Relaxed structures from a DFT study of Co on Al's site in Ga7AlAs8 (F-43m)

They can include metastable forms and reference structures, such as a clean host or a free molecule. Learned potentials proposed many of the starting structures, and made any amorphous part.

A periodic cell (Al3As32CoGa28, charge -2, net moment 2 μB), relaxed in HSE06 with forces of up to 0.10 eV/Å left:
64
Lattice="0 11.3396 0 -11.3396 0 0 0 0 11.3396" pbc="T T T"
Ga -2.843 2.837 0
Ga -5.667 5.667 0.002
Ga -8.499 8.492 0.001
Ga -0.002 11.335 0
As -7.088 1.414 1.411
As -1.42 1.42 1.421
As -9.922 4.249 1.411
As -4.254 4.248 1.435
As -7.088 7.079 1.434
As -1.402 7.082 1.401
As -9.918 9.917 1.42
As -4.254 9.933 1.401
Ga -2.841 0.001 2.84
Ga 0.001 2.838 2.844
Ga -2.844 5.708 2.843
Ga -11.334 8.495 2.84
Ga -5.629 8.492 2.842
Ga -8.497 11.335 2.843
Ga -5.723 2.865 2.872
Ga -8.471 5.613 2.873
As -9.929 1.406 4.254
As -4.253 1.429 4.253
As -1.436 4.248 4.255
As -7.021 4.314 4.332
As -9.907 7.082 4.254
As -4.254 7.083 4.253
As -7.087 9.9 4.256
As -1.401 9.934 4.252
Ga -8.475 2.862 5.614
Co -5.61 5.726 5.611
Ga -2.843 8.492 5.626
Al -11.335 0 5.671
Ga -2.874 2.865 5.723
Ga -0.002 5.667 5.666
Ga -8.47 8.462 5.723
Ga -5.668 11.334 5.667
As -4.333 4.314 7.023
As -7.022 7.004 7.022
As -7.08 1.432 7.077
As -1.412 1.413 7.087
As -9.905 4.256 7.078
As -1.435 7.08 7.086
As -9.922 9.923 7.087
As -4.255 9.9 7.086
Ga -8.492 0.006 8.491
Ga -11.33 2.844 8.492
Ga -5.617 2.861 8.474
Ga -2.873 5.613 8.47
Ga -8.475 5.72 8.473
Ga -5.723 8.463 8.47
Ga 0 8.492 8.497
Ga -2.844 11.335 8.497
As -9.921 1.414 9.921
As -4.255 1.407 9.928
As -1.412 4.249 9.922
As -7.079 4.257 9.903
As -9.928 7.081 9.928
As -4.254 7.082 9.907
As -7.088 9.923 9.922
As -1.42 9.916 9.915
Al -5.671 0 11.334
Ga -8.492 2.844 11.328
Al -11.335 5.665 11.334
Ga -2.841 8.495 11.332

A periodic cell (Al3As32CoGa28), relaxed in HSE06 with forces of up to 0.16 eV/Å left:
64
Lattice="0 11.3396 0 -11.3396 0 0 0 0 11.3396" pbc="T T T"
Ga -8.51 2.827 0.021
Ga -5.677 5.657 0.002
As -7.072 1.44 1.449
As -1.411 1.429 1.411
As -9.896 4.265 1.449
As -4.246 4.262 1.426
As -7.073 7.088 1.425
As -1.395 7.095 1.394
As -9.908 9.926 1.411
As -4.241 9.94 1.394
Ga -8.497 0.003 2.841
Ga -2.822 0.005 2.822
Ga -11.332 2.839 2.841
Ga -2.821 5.703 2.82
Ga -11.33 8.513 2.822
Ga -5.634 8.514 2.82
Ga -5.652 2.891 2.896
Ga -8.445 5.684 2.896
As -1.428 4.262 4.247
As -7.073 9.908 4.248
As -1.398 9.938 4.241
As -9.913 1.422 4.26
As -4.255 1.404 4.254
As -9.932 7.081 4.254
As -4.267 7.069 4.257
As -7.001 4.335 4.446
Co -5.599 5.739 5.606
Ga -2.826 8.509 5.631
Al -11.332 0.003 5.666
Ga -8.497 2.839 5.686
Ga -2.899 2.891 5.653
Ga -0.003 5.658 5.677
Ga -8.445 8.436 5.653
Ga -5.678 11.334 5.677
As -4.452 4.329 7.009
As -7.009 6.883 7.01
As -7.1 1.398 7.1
As -1.449 1.44 7.07
As -9.938 4.235 7.099
As -1.429 7.087 7.072
As -9.895 9.886 7.07
As -4.248 9.907 7.071
Ga -2.898 5.683 8.446
Ga -5.653 8.438 8.445
Ga -2.84 0.002 8.495
Ga -5.688 2.833 8.503
Ga -0.02 2.827 8.508
Ga -8.504 5.647 8.504
Ga -11.334 8.495 8.495
Ga -8.509 11.316 8.507
As -9.924 1.412 9.923
As -4.258 1.419 9.914
As -7.102 4.235 9.939
As -1.45 4.264 9.895
As -9.916 7.079 9.915
As -4.255 7.082 9.932
As -7.072 9.886 9.895
As -1.411 9.925 9.906
Al -5.667 0.004 11.331
Ga -2.84 2.838 11.332
Al -11.331 5.669 11.33
Ga -8.498 8.496 11.333
Ga -2.821 8.514 11.329
Ga -11.338 11.338 11.337

A periodic cell (Al3As32CoGa28, net moment 2 μB), relaxed in HSE06:
64
Lattice="0 11.3396 0 -11.3396 0 0 0 0 11.3396" pbc="T T T"
Ga -11.336 0 0.001
Al -0.002 5.675 0.005
Al -5.661 11.334 0.005
As -7.083 1.422 1.415
As -1.416 1.422 1.411
As -9.914 4.253 1.415
As -4.249 4.26 1.416
As -7.076 7.087 1.417
As -1.419 7.081 1.413
As -9.913 9.92 1.411
As -4.254 9.917 1.413
Ga -8.493 0.005 2.838
Ga -11.331 2.843 2.838
Ga 0 8.51 2.827
Ga -2.826 11.335 2.827
Ga -5.657 2.855 2.852
Ga -8.481 5.679 2.851
Ga -2.847 5.701 2.853
Ga -5.635 8.488 2.854
As -4.244 1.412 4.248
As -1.424 4.252 4.247
As -9.923 7.092 4.248
As -7.084 9.912 4.247
As -1.416 9.919 4.248
As -9.928 1.408 4.25
As -7.075 4.261 4.271
As -4.293 7.043 4.283
Ga -2.849 8.487 5.635
Ga -5.669 0 5.665
Ga -8.496 2.84 5.654
Ga -2.832 2.84 5.688
Ga -11.336 5.667 5.665
Co -5.68 5.655 5.686
Ga -8.496 8.504 5.688
Al -0.003 11.333 5.666
As -4.28 4.255 7.048
As -7.081 7.056 7.048
As -7.08 1.422 7.082
As -1.406 1.411 7.086
As -9.913 4.256 7.082
As -1.424 7.084 7.075
As -9.925 9.93 7.086
As -4.252 9.912 7.075
Ga -8.495 0.008 8.5
Ga -2.834 0.003 8.5
Ga -11.327 2.841 8.5
Ga -5.637 2.841 8.493
Ga -8.494 5.698 8.493
Ga -2.845 5.659 8.478
Ga -11.333 8.502 8.5
Ga -5.677 8.49 8.478
As -9.92 1.415 9.925
As -4.256 1.406 9.928
As -7.079 4.257 9.902
As -1.415 4.252 9.913
As -9.93 7.08 9.928
As -4.254 7.082 9.905
As -7.084 9.92 9.913
As -1.418 9.918 9.913
Ga -8.487 2.849 11.331
Ga -2.835 2.842 11.334
Ga -5.668 5.668 11.333
Ga -8.494 8.501 11.334
Ga -2.832 8.504 11.335

A periodic cell (Al3As32CoGa28, charge +2), relaxed in DD-RSH-CAM:
64
Lattice="0 11.3396 0 -11.3396 0 0 0 0 11.3396" pbc="T T T"
Ga -11.325 0.01 0.003
Ga -5.655 5.68 0.015
Ga -2.802 8.533 0.022
As -7.101 1.393 1.393
As -1.428 1.411 1.407
As -9.942 4.236 1.394
As -4.245 4.257 1.423
As -7.079 7.091 1.424
As -1.403 7.083 1.411
As -9.924 9.907 1.407
As -4.252 9.932 1.412
Ga -2.824 0.006 2.845
Ga -5.666 2.834 2.81
Ga -0.001 2.84 2.839
Ga -8.5 5.668 2.812
Ga -11.329 8.511 2.845
Ga -8.495 11.334 2.839
Ga -2.847 5.72 2.858
Ga -5.615 8.489 2.859
As -9.957 1.378 4.243
As -4.269 1.421 4.246
As -7.107 4.225 4.241
As -1.426 4.271 4.243
As -9.914 7.067 4.246
As -7.066 9.91 4.244
As -4.315 7.019 4.338
As -1.428 9.908 4.256
Ga -8.517 2.818 5.646
Ga -2.879 2.902 5.646
Co -5.738 5.601 5.647
Ga -8.434 8.457 5.647
Ga -5.664 0.012 5.681
Ga -11.323 5.672 5.681
Ga -2.844 8.492 5.663
Al -0.013 11.323 5.668
As -7.093 1.424 7.076
As -1.443 1.44 7.063
As -9.91 4.243 7.077
As -4.334 4.357 7.086
As -6.98 7.005 7.091
As -1.413 7.093 7.078
As -9.897 9.894 7.063
As -4.243 9.923 7.079
Ga -8.493 0.004 8.489
Ga -2.82 0.023 8.503
Ga -11.332 2.843 8.489
Ga -5.671 2.861 8.505
Ga -8.475 5.665 8.506
Ga -2.825 5.715 8.511
Ga -11.313 8.515 8.503
Ga -5.621 8.512 8.514
As -9.932 1.404 9.9
As -4.259 1.42 9.911
As -1.42 4.248 9.902
As -7.084 4.251 9.942
As -9.917 7.078 9.913
As -4.237 7.099 9.948
As -7.088 9.918 9.903
As -1.412 9.924 9.908
Ga -8.506 2.83 11.33
Ga -2.828 2.85 11.334
Al -0.001 5.68 11.329
Ga -8.485 8.507 11.335
Al -5.654 11.335 11.329

A periodic cell (Al3As32CoGa28, charge +2, net moment 2 μB), relaxed in DD-RSH-CAM:
64
Lattice="0 11.3396 0 -11.3396 0 0 0 0 11.3396" pbc="T T T"
Ga -5.657 5.679 0.005
Al 0 5.675 0.004
Ga -2.83 8.506 0.001
Al -5.661 11.335 0.004
As -7.091 1.409 1.402
As -1.416 1.415 1.419
As -9.927 4.245 1.403
As -4.244 4.248 1.417
As -7.087 7.091 1.418
As -1.413 7.078 1.402
As -9.921 9.92 1.418
As -4.258 9.923 1.402
Ga -8.487 0.007 2.84
Ga -11.328 2.849 2.84
Ga -5.666 2.842 2.828
Ga -8.494 5.67 2.828
Ga -2.836 5.716 2.841
Ga -11.338 8.509 2.827
Ga -5.62 8.499 2.841
Ga -2.827 11.337 2.828
As -4.251 1.412 4.245
As -7.113 4.222 4.235
As -1.431 4.26 4.245
As -9.924 7.085 4.244
As -7.077 9.905 4.245
As -1.405 9.931 4.248
As -9.941 1.395 4.252
As -4.269 7.066 4.269
Ga -2.831 8.505 5.63
Ga -5.658 0.007 5.671
Ga -8.503 2.833 5.652
Ga -2.836 2.852 5.666
Ga -11.328 5.677 5.671
Co -5.685 5.651 5.68
Ga -8.483 8.499 5.666
Al 0 11.336 5.667
As -7.088 1.414 7.08
As -1.418 1.411 7.078
As -9.922 4.248 7.081
As -4.244 4.231 7.114
As -7.105 7.092 7.115
As -1.426 7.086 7.072
As -9.925 9.918 7.077
As -4.249 9.909 7.073
Ga -8.496 0.005 8.492
Ga -2.829 0.009 8.496
Ga -11.331 2.84 8.493
Ga -5.644 2.834 8.507
Ga -8.502 5.692 8.507
Ga -2.821 5.67 8.499
Ga -11.327 8.507 8.495
Ga -5.665 8.515 8.499
As -9.922 1.413 9.919
As -4.261 1.393 9.931
As -1.405 4.243 9.925
As -7.079 4.256 9.909
As -9.943 7.076 9.931
As -4.257 7.078 9.911
As -7.093 9.931 9.925
As -1.424 9.911 9.915
Ga -11.33 0.006 11.334
Ga -8.488 2.848 11.328
Ga -2.827 2.838 11.332
Ga -8.497 8.509 11.332

A periodic cell (Al3As32CoGa28, charge +1, net moment 1 μB), relaxed in DD-RSH-CAM:
64
Lattice="0 11.3396 0 -11.3396 0 0 0 0 11.3396" pbc="T T T"
Al -0.003 5.675 0.003
Ga -2.827 8.508 0.003
Al -5.661 11.332 0.002
As -7.082 1.411 1.407
As -1.419 1.419 1.418
As -9.924 4.253 1.407
As -4.245 4.257 1.42
As -7.077 7.091 1.419
As -1.409 7.078 1.408
As -9.917 9.919 1.418
As -4.258 9.926 1.407
Ga -8.496 0.007 2.835
Ga -11.329 2.841 2.834
Ga -5.663 2.843 2.831
Ga -8.493 5.674 2.83
Ga -2.841 5.705 2.84
Ga -5.63 8.494 2.841
Ga -0.003 8.508 2.827
Ga -2.828 11.331 2.827
As -4.249 1.411 4.248
As -7.104 4.233 4.242
As -1.422 4.257 4.244
As -9.923 7.087 4.249
As -7.077 9.915 4.244
As -9.936 1.401 4.259
As -4.27 7.064 4.269
As -1.408 9.926 4.257
Ga -8.502 2.833 5.65
Ga -2.841 8.495 5.629
Ga -5.667 0.001 5.667
Ga -2.833 2.844 5.662
Ga -11.335 5.669 5.666
Co -5.684 5.652 5.682
Ga -8.49 8.505 5.662
Al -0.003 11.332 5.66
As -7.083 1.42 7.082
As -1.409 1.411 7.081
As -4.244 4.234 7.104
As -9.916 4.252 7.081
As -7.103 7.091 7.104
As -1.421 7.091 7.076
As -9.925 9.925 7.082
As -4.244 9.915 7.076
Ga -8.493 0.002 8.492
Ga -2.835 0.008 8.495
Ga -11.333 2.842 8.493
Ga -5.651 2.833 8.502
Ga -8.503 5.684 8.502
Ga -2.831 5.675 8.493
Ga -11.33 8.501 8.496
Ga -5.662 8.506 8.492
As -9.92 1.414 9.918
As -4.261 1.401 9.935
As -7.082 4.253 9.916
As -1.409 4.254 9.923
As -9.934 7.075 9.934
As -4.25 7.088 9.923
As -7.083 9.926 9.924
As -1.419 9.918 9.915
Ga -11.335 0.002 11.334
Ga -8.494 2.841 11.332
Ga -2.834 2.84 11.329
Ga -5.666 5.669 11.335
Ga -8.497 8.501 11.33

A periodic cell (Al3As32CoGa28, charge -1, net moment 3 μB), relaxed in DD-RSH-CAM:
64
Lattice="0 11.3396 0 -11.3396 0 0 0 0 11.3396" pbc="T T T"
Al -0.005 5.665 0.003
Al -5.671 11.331 0.003
As -7.088 1.408 1.398
As -1.415 1.42 1.415
As -9.928 4.248 1.397
As -4.247 4.25 1.419
As -7.085 7.088 1.42
As -1.407 7.09 1.406
As -9.916 9.921 1.413
As -4.247 9.929 1.406
Ga -8.5 0 2.833
Ga -2.834 0.003 2.833
Ga -11.334 2.836 2.834
Ga -5.691 2.836 2.83
Ga -8.501 5.645 2.83
Ga -2.84 5.696 2.839
Ga -11.332 8.502 2.833
Ga -5.639 8.496 2.839
As -4.25 1.424 4.248
As -7.089 4.247 4.238
As -1.42 4.251 4.246
As -9.911 7.087 4.248
As -7.085 9.915 4.247
As -1.407 9.929 4.246
As -9.939 1.395 4.253
As -4.26 7.076 4.261
Ga -8.502 2.835 5.631
Ga -2.839 8.496 5.64
Ga -2.831 2.835 5.689
Ga -11.335 5.669 5.664
Co -5.682 5.653 5.682
Ga -8.5 8.505 5.689
Ga -5.667 11.338 5.665
Al -0.005 11.331 5.672
As -7.079 1.43 7.078
As -1.4 1.409 7.088
As -4.237 4.247 7.088
As -9.906 4.258 7.079
As -7.088 7.098 7.087
As -1.419 7.086 7.084
As -9.927 9.937 7.088
As -4.249 9.916 7.084
Ga -8.494 0.012 8.493
Ga -11.323 2.841 8.494
Ga -5.632 2.835 8.5
Ga -2.831 5.646 8.5
Ga -8.5 5.705 8.499
Ga -11.336 8.502 8.498
Ga -5.69 8.505 8.5
Ga -2.833 11.338 8.498
As -9.918 1.417 9.919
As -4.252 1.396 9.937
As -1.399 4.247 9.925
As -7.08 4.257 9.905
As -9.94 7.083 9.937
As -4.25 7.087 9.912
As -7.089 9.937 9.926
As -1.413 9.922 9.917
Ga -11.337 0 11.337
Ga -8.494 2.841 11.324
Ga -2.834 2.836 11.334
Ga -5.667 5.669 11.336
Ga -8.499 8.501 11.334
Ga -2.834 8.502 11.332

A periodic cell (Al3As32CoGa28, charge -2, net moment 2 μB), relaxed in DD-RSH-CAM:
64
Lattice="0 11.3396 0 -11.3396 0 0 0 0 11.3396" pbc="T T T"
Al -0.003 5.668 0.002
Al -5.667 11.334 0.001
As -7.076 1.407 1.407
As -1.42 1.411 1.416
As -4.258 4.244 1.425
As -9.93 4.259 1.407
As -7.092 7.08 1.427
As -1.404 7.08 1.405
As -9.922 9.915 1.418
As -4.256 9.932 1.405
Ga -8.502 -0.001 2.839
Ga -2.845 0.003 2.845
Ga -11.338 2.833 2.838
Ga -2.841 5.696 2.84
Ga -11.333 8.491 2.845
Ga -5.638 8.495 2.841
Ga -5.726 2.861 2.865
Ga -8.474 5.61 2.864
As -4.228 7.106 4.228
As -9.938 1.399 4.261
As -4.259 1.43 4.257
As -1.426 4.245 4.256
As -7.04 4.297 4.307
As -9.905 7.077 4.257
As -7.093 9.909 4.254
As -1.405 9.931 4.256
Ga -8.477 2.857 5.61
Co -5.599 5.737 5.6
Ga -2.842 8.495 5.638
Ga -2.865 2.86 5.723
Ga -11.337 5.663 5.673
Ga -8.475 8.47 5.724
Ga -5.674 11.338 5.672
Al -0.002 11.334 5.666
As -4.306 4.296 7.038
As -7.04 7.028 7.038
As -7.083 1.438 7.084
As -1.407 1.407 7.075
As -9.896 4.252 7.083
As -1.427 7.08 7.092
As -9.929 9.929 7.075
As -4.257 9.909 7.092
Ga -8.492 0.001 8.49
Ga -11.334 2.845 8.489
Ga -5.61 2.858 8.477
Ga -2.866 5.61 8.474
Ga -8.478 5.726 8.478
Ga -11.337 8.497 8.501
Ga -5.726 8.47 8.474
Ga -2.839 11.338 8.501
As -9.912 1.424 9.912
As -4.262 1.398 9.937
As -7.084 4.251 9.896
As -1.406 4.259 9.928
As -9.939 7.074 9.937
As -4.257 7.078 9.904
As -7.076 9.93 9.927
As -1.419 9.917 9.924
Ga -11.332 0.002 11.332
Ga -8.491 2.845 11.335
Ga -2.84 2.835 11.336
Ga -5.674 5.664 11.335
Ga -8.501 8.496 11.335
Ga -2.845 8.491 11.334

A periodic cell (Al3As32CoGa28, charge -2, net moment 2 μB), relaxed in DD-RSH-CAM:
64
Lattice="0 11.3396 0 -11.3396 0 0 0 0 11.3396" pbc="T T T"
Ga -2.838 2.834 0
Al -0.006 5.67 0.005
Ga -8.502 8.498 0
Al -5.665 11.33 0.005
As -7.077 1.406 1.401
As -1.412 1.419 1.41
As -9.931 4.258 1.401
As -4.248 4.254 1.415
As -7.082 7.088 1.416
As -1.407 7.091 1.407
As -9.915 9.924 1.41
As -4.245 9.929 1.407
Ga -2.839 0.008 2.839
Ga -5.694 2.839 2.835
Ga -0.002 2.833 2.837
Ga -8.497 5.642 2.835
Ga -2.838 5.688 2.836
Ga -11.328 8.497 2.839
Ga -5.647 8.498 2.836
Ga -8.503 11.335 2.837
As -7.089 4.247 4.244
As -1.416 4.254 4.247
As -4.238 7.098 4.237
As -7.082 9.919 4.246
As -1.407 9.928 4.245
As -9.938 1.399 4.253
As -4.254 1.431 4.253
As -9.904 7.082 4.253
Ga -8.502 2.833 5.638
Ga -2.837 8.499 5.647
Ga -2.835 2.838 5.692
Ga -11.337 5.662 5.673
Co -5.66 5.675 5.66
Ga -8.497 8.5 5.693
Ga -5.674 11.338 5.672
Al -0.006 11.33 5.664
As -7.082 1.435 7.082
As -1.401 1.406 7.077
As -4.244 4.247 7.088
As -9.9 4.254 7.081
As -7.089 7.091 7.088
As -1.416 7.088 7.081
As -9.93 9.934 7.077
As -4.248 9.92 7.081
Ga -8.497 0.001 8.496
Ga -11.334 2.839 8.495
Ga -5.639 2.833 8.502
Ga -2.836 5.643 8.497
Ga -8.503 5.697 8.502
Ga -5.694 8.5 8.496
Ga -0.001 8.498 8.502
Ga -2.838 11.334 8.502
As -9.91 1.425 9.91
As -4.253 1.398 9.937
As -7.082 4.253 9.9
As -1.401 4.258 9.929
As -9.938 7.082 9.937
As -4.253 7.083 9.904
As -7.077 9.934 9.929
As -1.412 9.924 9.915
Ga -11.336 -0.001 11.335
Ga -8.497 2.839 11.335
Ga -5.674 5.662 11.336
Ga -2.839 8.496 11.328

A periodic cell (Al3As32CoGa28), relaxed in DD-RSH-CAM:
64
Lattice="0 11.3396 0 -11.3396 0 0 0 0 11.3396" pbc="T T T"
Al -5.665 0.006 0
Ga -8.496 2.843 0.014
Al -11.336 5.671 0.001
As -7.065 1.44 1.436
As -1.406 1.426 1.413
As -9.889 4.277 1.444
As -4.237 4.258 1.411
As -7.071 7.094 1.413
As -1.403 7.087 1.394
As -9.911 9.931 1.416
As -4.248 9.929 1.389
Ga -8.492 0.011 2.841
Ga -11.322 2.843 2.837
Ga -2.822 5.695 2.823
Ga -11.334 8.508 2.821
Ga -5.638 8.512 2.827
Ga -2.82 11.33 2.815
Ga -5.628 2.868 2.88
Ga -8.447 5.704 2.893
As -4.239 1.387 4.249
As -1.42 4.248 4.241
As -4.268 7.059 4.234
As -7.087 9.91 4.246
As -1.399 9.931 4.245
As -9.906 1.429 4.264
As -9.934 7.091 4.258
As -7.002 4.305 4.368
Ga -2.84 8.497 5.629
Al -11.333 0.006 5.661
Ga -8.486 2.847 5.694
Ga -2.834 2.822 5.663
Co -5.633 5.717 5.684
Ga -0.005 5.656 5.667
Ga -8.509 8.502 5.679
Ga -5.677 11.328 5.667
As -4.332 4.221 7.004
As -7.117 7.012 7.034
As -7.094 1.397 7.098
As -1.409 1.408 7.079
As -9.933 4.245 7.098
As -1.427 7.085 7.069
As -9.932 9.929 7.081
As -4.253 9.906 7.073
Ga -2.883 5.666 8.443
Ga -5.672 2.821 8.5
Ga -0.009 2.827 8.511
Ga -8.525 5.675 8.511
Ga -5.683 8.465 8.457
Ga -0.004 8.499 8.496
Ga -8.515 11.328 8.516
Ga -2.841 11.335 8.493
As -9.919 1.422 9.935
As -4.259 1.408 9.922
As -7.094 4.247 9.912
As -1.432 4.266 9.903
As -9.936 7.083 9.934
As -4.268 7.071 9.904
As -7.073 9.912 9.912
As -1.418 9.922 9.913
Ga -2.834 2.834 11.328
Ga -5.675 5.656 11.335
Ga -8.5 8.504 11.336
Ga -2.835 8.497 11.317
Ga 0.001 11.338 11.338

A periodic cell (Al3As32CoGa28, net moment 2 μB), relaxed in DD-RSH-CAM:
64
Lattice="0 11.3396 0 -11.3396 0 0 0 0 11.3396" pbc="T T T"
Ga -8.492 2.847 -0.001
Al -0.004 5.672 0.004
Al -5.664 11.331 0.005
As -7.079 1.41 1.403
As -1.422 1.414 1.412
As -9.924 4.26 1.407
As -4.245 4.253 1.413
As -7.08 7.09 1.413
As -1.407 7.082 1.406
As -9.922 9.914 1.411
As -4.254 9.926 1.407
Ga -8.5 0.009 2.832
Ga -11.327 2.839 2.832
Ga -5.665 2.845 2.837
Ga -8.485 5.673 2.841
Ga -2.834 5.699 2.842
Ga -11.337 8.505 2.838
Ga -5.637 8.502 2.844
Ga -2.832 11.338 2.837
As -7.106 4.223 4.231
As -1.417 4.243 4.241
As -4.258 7.076 4.248
As -7.093 9.919 4.24
As -9.941 1.395 4.255
As -4.252 1.418 4.253
As -9.917 7.082 4.253
As -1.412 9.923 4.253
Ga -8.503 2.832 5.65
Ga -2.842 8.496 5.639
Ga -2.822 2.835 5.691
Co -5.678 5.66 5.677
Ga 0.001 5.664 5.667
Ga -8.501 8.514 5.692
Ga -5.67 11.336 5.667
Al -0.005 11.33 5.669
As -7.079 1.424 7.081
As -1.396 1.406 7.082
As -4.245 4.224 7.08
As -9.911 4.255 7.081
As -7.108 7.09 7.081
As -1.419 7.089 7.082
As -9.928 9.938 7.081
As -4.246 9.918 7.085
Ga -8.491 0.005 8.5
Ga -2.828 0.008 8.504
Ga -11.332 2.847 8.5
Ga -5.636 2.836 8.504
Ga -8.502 5.702 8.504
Ga -2.842 5.661 8.482
Ga -11.329 8.508 8.502
Ga -5.679 8.498 8.485
As -9.915 1.419 9.914
As -4.258 1.396 9.939
As -7.086 4.25 9.907
As -1.414 4.264 9.914
As -9.94 7.079 9.939
As -4.256 7.08 9.908
As -7.073 9.925 9.915
As -1.417 9.916 9.92
Ga -11.331 0.008 11.337
Ga -2.829 2.844 11.329
Ga -5.67 5.664 11.335
Ga -8.493 8.507 11.331
Ga -2.835 8.501 11.336
